crystal & symmetry & theory & remark & energy of mixing from SrY2O4 and SrSc2O4 in the Pnma structure [meV/atom] \\
\hline
orthorhombic Sr₂Y₃ScO₈ & Pmn2₁, #31 & SevenNet-l3i5 (machine-learned potential) & - & 8.269 \\
monoclinic Sr₄YSc₇O₁₆ & Pm, #6 & r2SCAN+D3(BJ)-ATM & doubtful: it includes the strain energy of another functional's geometry & 11.88 \\